Ga₃AlAs₂Sb₂ in P3m1, No. 156
functional: optPBE-vdW
compression modulus: 51 GPa

FeCu2Al4 in I4/mmm
functional: DFT-PBEsol
compression modulus: 130 GPa

Hf₂TiSeS₅ in P1, No. 1
functional: rVV10
compression modulus: 40 GPa

Sn2PbSi in C2
functional: DFT (LDA)
compression modulus: 50 GPa

ZrPtPd₂ in P4/mmm, No. 123
functional: DFT-PBEsol
compression modulus: 214 GPa

HfWS₂Se₂ in C2/m, No. 12
functional: rVV10
compression modulus: 42 GPa

Zr₂GaC in R3m, No. 160
functional: PET-MAD-S 1.6 (machine-learned potential)
compression modulus: 120 GPa

LaScRhSi2 in I-4m2
functional: DFT-PBEsol
compression modulus: 116 GPa